Calculated properties

At the harmonic transition-state theory on rev-vdW-DF2 level, the reaction RuO(dmpd)* → Ru(dmpd)* + O* on Ru(10-11) (dmpd: 2,4-dimethylpentadienyl) (remark: this method missed its lab check on barriers) shows a log10 of the forward rate constant in s⁻¹ (200 °C) of 10.5, a log10 of the forward rate constant in s⁻¹ (300 °C) of 10.9, a log10 of the forward rate constant in s⁻¹ (400 °C) of 11.2 and a log10 of the backward rate constant in s⁻¹ (300 °C, per site at unit coverages) of 6.5.

According to harmonic transition-state theory on r²SCAN+rVV10//rev-vdW-DF2, ring-opening reaction of cyclo[C(CH2CH3)(O)CHCHCHCHCH]* to adsorbed CH3CH2C(O)CHCHCHCHCH over Mo(110) (remark: the same calculation in rev-vdW-DF2 missed its lab check on barriers) has a log10 of the forward rate constant in s⁻¹ (200 °C) of 9.0, a log10 of the forward rate constant in s⁻¹ (300 °C) of 9.7, a log10 of the forward rate constant in s⁻¹ (400 °C) of 10.2 and a log10 of the backward rate constant in s⁻¹ (300 °C) of 3.6.